Calculated properties

MnFeCoGa [Pmm2], 2 + 2 superlattice | PBEsol (remark: doubtful) | optical reflectivity at a wavelength of 589 nm 61.87 % | refractive index at 589 nm 3.469 | extinction coefficient at 589 nm 4.052 | refractive index at 193 nm 1.747 | extinction coefficient at 193 nm 1.658
ZrTaNbN [P4mm, tetragonal], SL with (m, n) = (1, 1) | LAK | optical reflectivity at a wavelength of 589 nm 52.21 % | refractive index at 589 nm 2.512 | extinction coefficient at 589 nm 2.948 | refractive index at 193 nm 1.566 | extinction coefficient at 193 nm 2.374
TaTiW2 [Pmmm, orthorhombic], SL with (m, n) = (3, 3) | PBEsol | optical reflectivity at a wavelength of 589 nm 50.55 % | refractive index at 589 nm 3.004 | extinction coefficient at 589 nm 2.875 | refractive index at 193 nm 1.090 | extinction coefficient at 193 nm 3.054
NbNiPd [Pmmn], 2 + 2 superlattice | r2SCAN | optical reflectivity at a wavelength of 589 nm 55.35 % | refractive index at 589 nm 3.962 | extinction coefficient at 589 nm 3.297 | refractive index at 193 nm 1.038 | extinction coefficient at 193 nm 2.420